DFT results

| Formula | Functional | Remark | Calculated insulator band gap [eV] |
|---|---|---|---|
| amorphous Zr0.9Al0.1O1.67N0.19 on Si | dielectric-dependent PBE0 | a learned potential made the glass; this method failed its lab check | 4.816 |